First-principles data

[transition-state theory on HSE06-D3(BJ)//r²SCAN+rVV10] SiOCH model surface of methylated a-SiO2 (2.8 Si-CH3/nm², 1.4 OH/nm²), reaction O-H* + SiMe(NMe2)3 → O-SiMe(NMe2)2* + HNMe2 (SiMe(NMe2)3 = tris(dimethylamino)(methyl)silane), at a gas pressure of 10 Pa, in a 1.45 nm² simulation cell (remark: r2SCAN+rVV10 missed its lab check on sticking probabilities; one patch of a glass that a learned potential made; the slab may have a lower form): Arrhenius activation energy of the reaction from the adsorbed state at 250 °C = 0.72 eV, log10 of the rate constant from the adsorbed state in s⁻¹ at 250 °C = 3.7, log10(k_rev/s⁻¹) at 250 °C = -3.3, log10 of the reaction probability per surface collision at 250 °C = -6.6
[transition-state theory on rev-vdW-DF2//r²SCAN+rVV10] bare Ru(0001), reaction Hf(NMe2)4 → C8H23HfN4* + H* (by C-H scission; Hf(NMe2)4 = tetrakis(dimethylamido)hafnium) at a full inhibitor layer of ethanol (bound by EtOH → C2H5O* + ½ H2; 5.7 per nm²), less one molecule per cell,, 1.57 nm² cell, gas at 10 Pa (remark: not checked against measurements; an unconfirmed saddle; the inhibitors move aside, over an unknown barrier; with estimated vibrations): Arrhenius activation energy of the reaction from the adsorbed state at 250 °C = 0.41 eV, log10 of the rate constant from the adsorbed state in s⁻¹ at 250 °C = 4.7, log10(k_rev/s⁻¹) at 250 °C = 7.8, log10 of the reaction probability per surface collision at 250 °C = -12.9
[transition-state theory on ωB97M-V//r²SCAN+rVV10] a-Si3N4 with 4.3 NH2/nm² and 4.3 NH/nm², reaction [C2H4S2]H* + HfCl4 → [C2H4S2]HfCl3* + HCl at a full inhibitor layer of 1,2-ethanedithiol (bound by ethanedithiol + NH2* → C2H5S2* + NH3; 3.4 per nm²), less one molecule per cell,, at a gas pressure of 10 Pa, in a 1.16 nm² simulation cell (remark: not checked against measurements; a lower path may exist; its edge-sharing tetrahedra may be unusually reactive; one patch of a glass that a learned potential made; the reference layer relaxed to a lower form; the slab has a lower form; with estimated vibrations): Arrhenius activation energy of the reaction from the adsorbed state at 250 °C = 1.71 eV, log10 of the rate constant from the adsorbed state in s⁻¹ at 250 °C = -3.4, log10(k_rev/s⁻¹) at 250 °C = 9.3, log10 of the reaction probability per surface collision at 250 °C = -7.2
[transition-state theory on r²SCAN+rVV10] amorphous TiO2 with 4.1 OH per nm², reaction O-H* + TiCl4 → O-TiCl3* + HCl at a full inhibitor layer of aniline (bound by aniline + OH* → C6H6N* + H2O; 2.7 per nm²), 1.46 nm² cell, gas at 10 Pa (remark: not checked against measurements; one patch of a glass that a learned potential made; with estimated vibrations): Arrhenius activation energy of the reaction from the adsorbed state at 250 °C = 0.83 eV, log10 A (s⁻¹), reaction from the adsorbed state, 250 °C = 13.1, log10 of the rate constant from the adsorbed state in s⁻¹ at 250 °C = 5.1, kB T² d ln k_des/dT for the gaseous product at 250 °C = 0.25 eV, log10 of the pre-exponential factor for product desorption in s⁻¹ at 250 °C = 15.2, log10 k_des (k_des in s⁻¹) for the gaseous product at 250 °C = 12.8